First-principles data

| formula | symmetry | case | functional | remark | result |
|---|---|---|---|---|---|
| AcLaBa2O4Br2 | Amm2 | in the unit cell of Ba2LaAcO4I2 | HSE06 hybrid DFT | - | theoretical bandgap energy 4.36 eV |
| AlSBr | C2/m | - | HSE06+D3 | - | theoretical bandgap energy 4.37 eV |
| Pd2Si | P-62m | - | rev-vdW-DF2 | - | near-Fermi-level density of states (DOS, window half-width ≈ 0.2 eV) 0.212 states/eV per atom |
| ordered In0.8Al0.2P0.6As0.4 | I-4m2 | - | MACE-MPA-0 (machine-learned potential) | - | atomic volume 26.5 Å3/atom |
| BaCaMnCoO5 | I4/mmm | +2% uniaxial strain along [001] | r2SCAN meta-GGA | - | total magnetic moment per atom 0.78 μ_B/atom |
| AuCs2H5 | I4mm | (001) in-plane biaxial strain of -3% | TASK | - | theoretical lowest direct bandgap 2.530 eV |
| GaBP2 | P3m1 | - | M08-HX | - | theoretical lowest direct bandgap 3.646 eV |
| PdMnP | P-62m | 120° magnetic order | r2SCAN meta-GGA | doubtful | energy relative to the ferromagnetically initialized state 37.01 meV per Mn atom |